Computed values

Task: estimate the r²SCAN result for NaMoSO (R3m) (-1% biaxial strain in the (0001) plane).
Answer: strain perpendicular to the (0001) plane 0.705 %